formula  symmetry  functional  density of states within about 0.2 eV of the Fermi level [states/eV per atom]
W2TiSe4Te2  P3m1  DFT-r2SCAN  0.294
TaTiPd2Cu2Al2  P-4m2  WC  0.291